Computed values

Within MACE-MPA-0 (machine-learned potential), the (100) facet of Zr3TiN4 (I4/mmm, no. 139) (6.7 Å thick) is found to have a surface energy of 1.40 J/m2. Within PBEsol, a neutral Sr vacancy defect in Sr2Au3AgGa4 (P-4m2, no. 115) (30-atom supercell, referenced to the pure elements) is found to have a formation energy of 3.39 eV. A Cd substitutional on Cu in PdCuF6 (R-3, no. 148) (1-in-4 replacement) was studied in PBEsol+DMFT, where its largest lasting moment of a d shell in the paramagnet equals 0.944 μB and its largest instantaneous moment of a d shell equals 0.993 μB. Within MVS, L12 MnPd3 (Pm-3m) is found to have a theoretical band gap of 0.00 eV.